1. the reaction CCCC* → 2 C2* on Si-terminated tetragonal WSi2(112): harmonic transition-state theory on optB88-vdW//rev-vdW-DF2 (remark: the same calculation in rev-vdW-DF2 missed its lab check on barriers; the saddle has no imaginary mode on a rigid slab; the surface itself rearranges) log10 of the rate constant of the forward reaction in s⁻¹ at 200 °C -4.7, log10 of the rate constant of the forward reaction in s⁻¹ at 300 °C -1.5, log10 of the rate constant of the forward reaction in s⁻¹ at 400 °C 0.9, lg(k_rev/s⁻¹) at 300 °C, site-normalised, unit coverages 5.0
2. reaction C2H6* → 2 CH3* on Si-terminated hexagonal MoSi2(10-11): harmonic transition-state theory on optB88-vdW//rev-vdW-DF2 (remark: the same calculation in rev-vdW-DF2 missed its lab check on barriers; only an estimate, as no saddle converged) log10 of the rate constant of the forward reaction in s⁻¹ at 200 °C -12.1, log10 of the rate constant of the forward reaction in s⁻¹ at 300 °C -7.8, log10 of the rate constant of the forward reaction in s⁻¹ at 400 °C -4.8, lg(k_rev/s⁻¹) at 300 °C, site-normalised, unit coverages -10.9, log10 of the reaction probability per gas-surface collision at 300 °C -19.2
3. reaction Ir(MeCp)(cod)* + O* → Ir(cyclo[CCH2CH2CHCHCH2CH2CH])(MeCp)* + OH* on Ir(211), cod: 1,5-cyclooctadiene: harmonic transition-state theory on optB88-vdW//rev-vdW-DF2 (remark: the same calculation in rev-vdW-DF2 missed its lab check on barriers) 200 °C forward rate constant per site at unit coverages, log10(k/s⁻¹) -5.0, 300 °C forward rate constant per site at unit coverages, log10(k/s⁻¹) -2.0, 400 °C forward rate constant per site at unit coverages, log10(k/s⁻¹) 0.1, lg(k_rev/s⁻¹) at 300 °C, site-normalised, unit coverages -11.9
4. reaction RuCp(CO)2* → RuCp(CO)* + CO* on Ru(10-15): harmonic transition-state theory on rev-vdW-DF2 (remark: this method missed its lab check on barriers) log10 of the rate constant of the forward reaction in s⁻¹ at 200 °C 11.8, log10 of the rate constant of the forward reaction in s⁻¹ at 300 °C 12.0, log10 of the rate constant of the forward reaction in s⁻¹ at 400 °C 12.1, lg(k_rev/s⁻¹) at 300 °C, site-normalised, unit coverages 7.6
5. the reaction cyclo[CH(O)CH2CH2CHCHCH]* → cyclo[CH(O)CH2CHCHCHCH]* + H* on Mo(110): harmonic transition-state theory on rev-vdW-DF2 (remark: this method missed its lab check on barriers) log10 of the rate constant of the forward reaction in s⁻¹ at 200 °C 11.8, log10 of the rate constant of the forward reaction in s⁻¹ at 300 °C 12.0, log10 of the rate constant of the forward reaction in s⁻¹ at 400 °C 12.2, lg(k_rev/s⁻¹) at 300 °C, site-normalised, unit coverages 6.2
6. SiHCl3* → SiHCl2* + Cl* on Rh(111): harmonic transition-state theory on RPBE//rev-vdW-DF2 (remark: it probably has a faster way to split; the reactant is unbound in this method, so this means little) log10 of the rate constant of the forward reaction in s⁻¹ at 200 °C 5.4, log10 of the rate constant of the forward reaction in s⁻¹ at 300 °C 6.6, log10 of the rate constant of the forward reaction in s⁻¹ at 400 °C 7.4
7. the reaction H2* → 2 H* on Si/Ti-terminated Ti5Si3(0001): harmonic transition-state theory on optB88-vdW//rev-vdW-DF2 (remark: the same calculation in rev-vdW-DF2 missed its lab check on barriers; the program warned about an electronic state; the saddle is mainly another motion than the bond's breaking) log10 of the rate constant of the forward reaction in s⁻¹ at 200 °C 11.4, log10 of the rate constant of the forward reaction in s⁻¹ at 300 °C 11.6, log10 of the rate constant of the forward reaction in s⁻¹ at 400 °C 11.7, lg(k_rev/s⁻¹) at 300 °C, site-normalised, unit coverages -7.5, log10 of the reaction probability per gas-surface collision at 300 °C -0.4
8. surface dissociation step AlHF2* + * → AlHF* + F* on Al/Ni-terminated NiAl(110): harmonic transition-state theory on r2SCAN+rVV10//rev-vdW-DF2 (remark: the same calculation in rev-vdW-DF2 missed its lab check on barriers) log10 of the rate constant of the forward reaction in s⁻¹ at 200 °C 2.3, log10 of the rate constant of the forward reaction in s⁻¹ at 300 °C 4.3, log10 of the rate constant of the forward reaction in s⁻¹ at 400 °C 5.6, lg(k_rev/s⁻¹) at 300 °C, site-normalised, unit coverages 11.8, log10 of the reaction probability per gas-surface collision at 300 °C 0.0